a-Si$_{3}$N$_{4}$ with an areal density of 4.3 per nm² for NH$_{2}$ and 4.3 per nm² for NH, reaction [C4H10N]H* + HfCp(NMe2)3 → [C4H10N]Hf(C5H5)(NMe2)2* + HNMe2 (HfCp(NMe2)3 = (cyclopentadienyl)tris(dimethylamido)hafnium) at a full inhibitor layer of butylamine (bound by BuNH2 → C4H11N*; 1.7 per nm²), 1.16 nm² surface unit cell, gas-phase pressure of 10 Pa
functional: transition-state theory on rev-vdW-DF2//r2SCAN+rVV10
remark: not checked against measurements; an unconfirmed saddle; its edge-sharing tetrahedra may be unusually reactive; one patch of a glass that a learned potential made; other bonds change too; the slab has a lower form; with estimated vibrations
Arrhenius activation energy of the reaction from the adsorbed state at 250 °C: 0.93 eV
lg(k/s⁻¹) for the reaction starting from the adsorbed state, 250 °C: 3.0
base-10 logarithm of the reactive sticking coefficient, 250 °C: -8.2

amorphous SiO$_{2}$ surface with an OH density of 4.1 nm⁻², reaction O-H* + Ru(EtCp)2 → O-Ru(EtCp)* + EtCpH (Ru(EtCp)2 = bis(ethylcyclopentadienyl)ruthenium) at a full inhibitor layer of butyl(dimethylamino)dimethylsilane (bound by SiMe2(nBu)(NMe2) + H* → SiC6H15* + C2H7N; 2.1 per nm²), 1.45 nm² surface unit cell, gas-phase pressure of 10 Pa
functional: transition-state theory on rev-vdW-DF2//r2SCAN+rVV10
remark: not checked against measurements; an unconfirmed saddle; one patch of a glass that a learned potential made; the slab has a lower form; with estimated vibrations
Arrhenius activation energy of the reaction from the adsorbed state at 250 °C: 2.64 eV
lg(k/s⁻¹) for the reaction starting from the adsorbed state, 250 °C: -14.4
log10(k_−1/s⁻¹) for the reverse step at 250 °C: 8.6
base-10 logarithm of the reactive sticking coefficient, 250 °C: -27.1

clean (110) facet of W, reaction HfCp2Cl2 → HfC10H8Cl* + H* + H* + Cl* (in which further bonds part too; HfCp2Cl2 = dichlorobis(cyclopentadienyl)hafnium), 1.13 nm² surface unit cell, gas-phase pressure of 10 Pa
functional: transition-state theory on optB88-vdW//r2SCAN+rVV10
remark: r2SCAN+rVV10 missed its lab check on sticking probabilities; other bonds change too; the adsorbed molecule has a nearly broken bond; the saddle covers only part of the step; the saddle may be that of another motion; with estimated vibrations
Arrhenius activation energy of the reaction from the adsorbed state at 250 °C: 0.10 eV
lg(k/s⁻¹) for the reaction starting from the adsorbed state, 250 °C: 12.2

amorphous HfO$_{2}$ surface with an OH density of 6.7 nm⁻², reaction O-H* + Ru(PhEt)(Et-chd) → O-Ru(PhEt)(Et-chd·H)* (Ru(PhEt)(Et-chd) = (1-ethyl-1,4-cyclohexadiene)(ethylbenzene)ruthenium), 1.19 nm² surface unit cell, gas-phase pressure of 10 Pa
functional: transition-state theory on ωB97M-V//r2SCAN+rVV10
remark: r2SCAN+rVV10 missed its lab check on sticking probabilities; a lower path may exist; a structure isn't fully relaxed; crowded by its periodic images; one patch of a glass that a learned potential made
Arrhenius activation energy of the reaction from the adsorbed state at 250 °C: 1.43 eV
lg(k/s⁻¹) for the reaction starting from the adsorbed state, 250 °C: -1.6
log10(k_−1/s⁻¹) for the reverse step at 250 °C: 5.5
log10 of the gross forward rate per site in s⁻¹ at 250 °C, not corrected for the reverse reaction: -2.6

bare Ru(0001), reaction Hf(NMe2)4 → C8H23HfN4* + H* (by C-H scission; Hf(NMe2)4 = tetrakis(dimethylamido)hafnium) at a full inhibitor layer of trimethylamine (bound by NMe3 → C3H8N* + ½ H2; 3.2 per nm²), 1.57 nm² cell, gas at 10 Pa
functional: transition-state theory on r2SCAN+rVV10
remark: not checked against measurements; with estimated vibrations
Arrhenius activation energy of the reaction from the adsorbed state at 250 °C: 1.09 eV
base-10 logarithm of the Arrhenius A factor for reaction from the adsorbed precursor state in s⁻¹ at 250 °C: 8.6
lg(k/s⁻¹) for the reaction starting from the adsorbed state, 250 °C: -1.8
log10(k_−1/s⁻¹) for the reverse step at 250 °C: 6.7
base-10 logarithm of the reactive sticking coefficient, 250 °C: -14.1

amorphous Al$_{2}$O$_{3}$ surface with an OH density of 7.2 nm⁻², reaction C3H9OSi* + H2 → C3H10OSi + H* at a full inhibitor layer of hexamethyldisilazane (bound by SiMe3(NHSiMe3) + H* → SiC3H9* + SiC3H11N; 2.7 per nm²), 1.11 nm² surface unit cell, gas-phase pressure of 10 Pa
functional: transition-state theory on ωB97M-V//r2SCAN+rVV10
remark: r2SCAN+rVV10 missed its lab check on layers' densities and losses; one patch of a glass that a learned potential made; the slab has a lower form
Arrhenius activation energy of the reaction from the adsorbed state at 250 °C: 1.74 eV
lg(k/s⁻¹) for the reaction starting from the adsorbed state, 250 °C: -6.3
log10(k_−1/s⁻¹) for the reverse step at 250 °C: 6.7
Arrhenius activation energy for product desorption into the gas phase at 250 °C: 1.25 eV
250 °C desorption rate constant of the gaseous product, as log10(k/s⁻¹): 6.3
base-10 logarithm of the reactive sticking coefficient, 250 °C: -20.0

clean (111) facet of Cu, reaction [C2H5S]* + HfCp(NMe2)3 → NMe2* + [C2H5S]Hf(C5H5)(NMe2)2 (HfCp(NMe2)3 = (cyclopentadienyl)tris(dimethylamido)hafnium) at a full inhibitor layer of ethanethiol (bound by EtSH → C2H5S* + ½ H2; 6.1 per nm²), 1.48 nm² surface unit cell, gas-phase pressure of 10 Pa
functional: transition-state theory on r2SCAN+rVV10
remark: not checked against measurements; a higher saddle may lie on the way; a surface atom is drawn up, over an unknown barrier; an inhibitor lifts off the surface, over an unknown barrier; an unconfirmed saddle; with estimated vibrations
Arrhenius activation energy of the reaction from the adsorbed state at 250 °C: 2.65 eV
base-10 logarithm of the Arrhenius A factor for reaction from the adsorbed precursor state in s⁻¹ at 250 °C: 9.8
lg(k/s⁻¹) for the reaction starting from the adsorbed state, 250 °C: -15.8
log10(k_−1/s⁻¹) for the reverse step at 250 °C: 12.8
base-10 logarithm of the reactive sticking coefficient, 250 °C: -30.8

clean TiN(100), reaction Hf(NMe2)4 → C8H23HfN4* + H* (by C-H scission, on the surface's metal atoms; Hf(NMe2)4 = tetrakis(dimethylamido)hafnium) at a full inhibitor layer of pyridine (bound by pyridine → C5H4N* + ½ H2; 4.5 per nm²), less one molecule per cell,, 1.78 nm² surface unit cell, gas-phase pressure of 10 Pa
functional: transition-state theory on r2SCAN+rVV10
remark: not checked against measurements; a higher saddle may lie on the way; its electronic state is in doubt; with estimated vibrations
Arrhenius activation energy of the reaction from the adsorbed state at 250 °C: 2.21 eV
base-10 logarithm of the Arrhenius A factor for reaction from the adsorbed precursor state in s⁻¹ at 250 °C: 7.8
lg(k/s⁻¹) for the reaction starting from the adsorbed state, 250 °C: -13.5